{"compound": "Ru₂TaVO₈", "space_group": "Imm2", "system": "+1.2% (010) biaxial strain", "method": "r²SCAN", "unit-cell parameter a [Å]": 6.687, "b lattice parameter [Å]": 6.621, "unit cell dimension c [Å]": 5.816, "theoretical density [g/cc]": 7.249, "mean NN distance [Å]": 1.932, "shortest bond length from V to its first coordination sphere [Å]": 1.837}
{"compound": "NbCo5", "space_group": "Cmmm", "system": "spins ferromagnetic", "method": "PBEsol+SOC", "mean density of states in a window of roughly ±0.4 eV centred on EF [states/eV per atom]": 1.168, "largest atomic spin magnetic moment [μB]": 1.186, "maximum on-site orbital magnetic moment (absolute value) [μB]": 0.052}
{"compound": "ZrMo₆P₄", "space_group": "P6̄m2", "method": "revTPSS", "mean density of states in a window of roughly ±0.4 eV centred on EF [states/eV per atom]": 0.691}
{"compound": "CrMoC2", "space_group": "P-6m2", "method": "v2-sregTM", "mean density of states in a window of roughly ±0.2 eV centred on EF [states/eV per atom]": 0.268, "mean Fermi velocity ⟨vF⟩ [10⁵ m/s]": 4.153}
{"compound": "In₈Ga₃", "space_group": "C2/m", "method": "PET-OMAD-S (machine-learned potential)", "remark": "doubtful: it relaxed to a cell whose proportions differ from the given one's by over 8%", "shear modulus (VRH average) [GPa]": 5.59, "E_Hill [GPa]": 16.08, "Poisson's ratio (Voigt–Reuss–Hill average)": 0.439, "longitudinal sound speed in the polycrystalline material [km s⁻¹]": 2.668, "isotropic aggregate VS [km s⁻¹]": 0.880, "Debye temperature ΘD from the average sound velocity [K]": 104.0}
{"compound": "PuNi₅", "space_group": "P6/mmm", "system": "+1% (0001) biaxial strain", "method": "PBEsol", "remark": "doubtful", "magnetic moment [μB per atom]": 0.51}
{"compound": "N", "space_group": "Immm", "system": "at 1.5 GPa", "method": "r2SCAN+D3(BJ)", "remark": "doubtful: two programs disagree under rev-vdW-DF2", "cell volume per atom [Å³/atom]": 16.3}
{"compound": "AuSnBi", "space_group": "R3̄m", "method": "BEEF-vdW", "cell volume per atom [Å³/atom]": 30.8}
{"compound": "B4P3As", "space_group": "I-42m", "method": "PET-OMat-S (machine-learned potential)", "ΔEf [eV per atom]": -0.31}
{"compound": "Ga₄TeSeS₂", "system": "free-standing 2D crystal, uniaxial strain εxx = +1.5%, x ∥ shortest lattice vector", "method": "PBEsol", "directionally averaged hole effective mass (harmonic mean) [m0]": 0.229, "ΔE vs. the undeformed cell [meV/atom]": 1.360, "uniaxial stress as force per unit width (positive for tension) [N/m]": 1.035}
{"compound": "YCdAl", "space_group": "P6₃/mmc", "method": "PBEsol", "theoretical band gap Eg [eV]": 0.00}
{"compound": "BaLuTe₂Cl", "space_group": "P4/mmm", "method": "r²SCAN", "Debye temperature ΘD from the average sound velocity [K]": 207.6}
{"compound": "SrCuSeF", "space_group": "P4/nmm", "system": "+1.5% (001) biaxial strain", "method": "PBEsol+D3(BJ)", "median of the energy distribution of optical transitions [eV]": 5.323, "ΔE vs. the undeformed cell [meV/atom]": 2.435, "half-trace of the in-plane stress tensor (compression negative) [GPa]": 1.569}
{"compound": "Na₂CdPbO₄", "space_group": "P2/m", "method": "WC", "remark": "doubtful", "directionally averaged hole effective mass (harmonic mean) [m0]": 1.715}
{"compound": "Ru₂IrCo₃Ni₂", "space_group": "Pmmm", "system": "-0.75% (001) biaxial strain", "method": "PET-OMat-S (machine-learned potential)", "cell volume per atom [Å³/atom]": 12.0}
{"compound": "wolframite InTaO4", "space_group": "P2/c", "system": "+2% biaxial strain in the (010) plane", "method": "CHGNet 0.3.0+D3(BJ) (machine-learned potential)", "ΔE vs. the undeformed cell [meV/atom]": 6.143, "half-trace of the in-plane stress tensor (compression negative) [GPa]": 4.167}